compound; space group; method; Hill shear modulus [GPa]; aggregate Young's modulus Y (VRH) [GPa]; ν_VRH; longitudinal acoustic velocity (polycrystalline average) [km s⁻¹]; vt (polycrystal) [km s⁻¹]
monoclinic YIn₂Sc₃N₆; No. 10; r2SCAN; 122.7; 303.4; 0.237; 7.719; 4.532